DFT results

amorphous In-Ga-Zn-O (In:Ga:Zn = 4:1:1), In atom (bonded to 5 O; 2.96 Å from the defect) at an O vacancy holding two H (charge 0; as two H on metals; the missing O was bonded to 2 In, 1 Ga and 1 Zn; nearest metals Ga at 2.0 Å, In at 2.4 Å, Zn at 2.4 Å, In at 2.5 Å and In at 3.2 Å)
functional: r2SCAN meta-GGA
remark: not checked against measurements; a learned potential made the glass; with the core hole its sign may differ
In 1s XPS binding energy shift (initial-state approximation) referenced to the mean of all In sites in the defect-free film: 0.14 eV
initial-state contribution to the In 1s binding energy shift, referenced to the same atom with no defect present: 0.03 eV

melt-quenched amorphous InGaZnO$_{4}$ (quench rate 270 K/ps), Zn atom (bonded to 4 O at 1.93 to 2.00 Å), pristine, quenched model 8
functional: r2SCAN meta-GGA
remark: such values missed their lab check; a learned potential made the glass
⁶⁷Zn quadrupolar coupling constant C_Q: 33.7 MHz
quadrupolar asymmetry parameter η$_{Q}$: 0.21

adsorbate-free Rh (111) facet, intact adsorbed acetylacetone (enol), adsorption density 1.01 nm⁻²
functional: r2SCAN on r2SCAN+rVV10 geometries
work function with the adsorbate present: 4.34 eV

La$_{2}$NiGa$_{10}$ (I4/mmm), r2SCAN-optimized geometry
functional: r2SCAN meta-GGA
(ρ₀λ)_a, constant mean free path: 22.7 ×10⁻¹⁶ Ω m²
ρ₀λ product along c (constant mean free path approximation): 62.9 ×10⁻¹⁶ Ω m²
ρλ product (constant mean free path, from the direction-averaged conductivity): 28.8 ×10⁻¹⁶ Ω m²